DFT results

Pt2RbSe3 [R-3m] / r2SCAN+rVV10 / shear modulus μ 17 GPa / modulus of elasticity 43 GPa
NiHf2 [I4/mcm] / DFT-r2SCAN / shear modulus μ 24 GPa / modulus of elasticity 68 GPa
MgHg4Te5 [Cmc21] / r2SCAN+rVV10 / shear modulus μ 13 GPa / modulus of elasticity 34 GPa
Al2SeS2 [Cc] / r2SCAN+rVV10 / shear modulus μ 26 GPa / modulus of elasticity 63 GPa